Simulation summary

MgPb intermetallic [#187] / GGA-PBEsol (remark: doubtful) / mean Fermi velocity: 11.50 10⁵ m/s
RuSi [P63/mmc], started as NiAs type / DFT-LDA (remark: doubtful) / mean Fermi velocity: 2.402 10⁵ m/s